Calculated properties

* Cu in Fm-3m, Al-Co pair (Al on Cu's site and Co on Cu's site), 108-site supercell: PBEsol on rescaled r2SCAN geometries (remark: the same calculation in r2SCAN missed its lab check on indium's pairs in Cu and Ag) E_b of the most stable configuration found (E_b > 0 for attraction) 0.142 eV